Calculated properties

According to r²SCAN, ZrO₂:Nd (Pca2₁, 12.5% cation-site substitution, 3.12% of O sites vacant for charge balance) (0 GPa, Zr₂₈Nd₄O₆₂ quasirandom supercell, single configuration, single domain, 1-axis on the long axis, 3-axis on the polarization vector as defined from cubic fluorite) (remark: not checked against measurements; the polar phase is strongly distorted) has an elastic stiffness C44 of 66 GPa, an elastic stiffness C55 of 56 GPa and an elastic stiffness C66 of 74 GPa.